Crystal	Space group	Method	Electronic contribution to the dielectric constant	Index of refraction	Birefringence magnitude	Normal-incidence reflectivity from ε∞	αe [Å³ per formula unit]
K₃ErV₂O₈	P-3m1	hybrid DFT (HSE06)	3.04	1.74	0.000	0.073	21.8
Nb₂TeO₈	C2/m	hybrid DFT (HSE06)	3.79	1.95	0.232	0.103	17.9